DFT results

Ag1 Mn1 Zn1 (space group P4/nmm, tetragonal), (100) surface, 6.9 Å thin film | r2SCAN | net spin moment 0.95 μ_B/atom
Al2 Ca1 Pd4 Y1 (space group P$\bar{6}$m2, hexagonal), Ta incorporated on the Y sublattice (Ta$_{\mathrm{Y}}$), on 1 of 4 sublattice sites | r2SCAN | DOS within ~0.4 eV of E$_F$ 0.499 states/eV per atom
Ag1 Ba1 Pd1 Zn1, (11$\bar{2}$0)-cut slab, about 9 Å thick, with gold in place of the outermost silver | r2SCAN | work function Φ 3.08 eV
tellurium tetraiodide (space group P$\bar{1}$, triclinic), S incorporated on the I sublattice (S$_{\mathrm{I}}$) (1-fold site), on 1 of 24 sublattice sites | HSE06+D3(BJ) (remark: doubtful: a missing or small moment may come from starting with too little spin, or none) | substitution energy E$_{sub}$ 2.01 eV
tin(IV) sulfide (space group Fd$\bar{3}$m, cubic), Mo incorporated on the Sn sublattice (Mo$_{\mathrm{Sn}}$), on 1 of 16 sublattice sites | LDA | calculated energy gap between occupied and unoccupied states 0.118 eV
PbCO2Cl (space group C2/m) | evGW@r2SCAN | calculated largest gap near E$_F$ 5.810 eV | calculated energy gap between occupied and unoccupied states 5.810 eV
Ga3 Y4 Zn1 (space group Imm2, orthorhombic), (100) surface, 4.0 Å thin film | r2SCAN | work function Φ 2.76 eV
Pt1 Se4 Y5 (space group I4/mmm, tetragonal) | SOGGA (remark: doubtful) | DOS within ~0.2 eV of E$_F$ 0.485 states/eV per atom
Bi1 In3 Te6 (space group P2$_1$/m, monoclinic), freestanding sheet, 1-layer-thick film | r2SCAN | E$_{vac}$ − E$_{CBM}$ 4.25 eV
Fe1 Zr3 (space group Cmcm, orthorhombic), (100) surface, 4.9 Å thin film | r2SCAN+rVV10 | calculated band gap E$_g$ 0.00 eV
Au3 Mg2 Sc2 Zn1 (space group P$\bar{4}$m2, tetragonal), Ag incorporated on the Mg sublattice (Ag$_{\mathrm{Mg}}$), on 1 of 8 sublattice sites | r2SCAN | substitution energy E$_{sub}$ 0.73 eV
LaAlGeO5 (space group C2/c), F substituting for O (3-fold site), 1 in 20 | SevenNet-0 (machine-learned potential) | substitution energy E$_{sub}$ -0.47 eV
Cu4 S4 Zr1 (space group I$\bar{4}$2m, tetragonal) | HSE06 | calculated band gap E$_g$ 2.91 eV
Cd3 O8 Sn2 Zn1 (space group Pm, monoclinic) | r2SCAN | lattice parameter along the a axis 5.453 Å | b-axis length 3.163 Å | c lattice constant 9.950 Å
Sc3Zn4Si2 (space group P-62m), (10-10) surface, 11.1 Å film | SOGGA | work function Φ 3.34 eV
Sr3Cu2In4 (space group C2/m) | HSE06 | calculated band gap E$_g$ 0.00 eV